Simulation summary

1. CrNiAsO₆ (P4₂nm): r2SCAN+U magnitude of e²qQ/h at the Cr site 25.1 MHz, highest pure quadrupole resonance frequency of chromium 12.6 MHz, electric field gradient (EFG) Vzz at arsenic nuclei 2.33 ×10²¹ V/m², electric field gradient asymmetry η at the arsenic nucleus 0.61, magnitude of e²qQ/h at the As site 17.5 MHz, highest pure quadrupole resonance frequency of arsenic 9.29 MHz